Calculations on randomly placed O atoms on N sites in ditantalum nitride (Ta2N) (P-3m1, #164) (3.0 per 100 lattice sites, or 9% of the N sites, atoms at rest, averaged over directions) with r2SCAN + Kubo-Greenwood on PBEsol geometries (remark: not checked against measurements; over 15% unsure, as the sampled cells differ; the extrapolation to zero broadening is over 20% unsure) yield a residual (zero-temperature) resistivity of 15.7 μΩ·cm and a concentration-normalised residual resistivity of the defects of 5.2 μΩ cm per % of sites.
With PBEsol + Kubo-Greenwood, we obtain for randomly placed Ni vacancies in trinickel silicide (Ni3Si) (Pm-3m, #221) (5.8 per 100 lattice sites, or 8% of the Ni sites, atoms at rest, averaged over directions) (remark: not checked against measurements; the extrapolation to zero broadening is over 20% unsure; may be somewhat high, as the method gives the perfect crystal a resistivity too; the host has few or slow carriers, so it may be off severalfold) a residual (zero-temperature) resistivity of 193 μΩ·cm and a concentration-normalised residual resistivity of the defects of 33 μΩ cm per % of sites.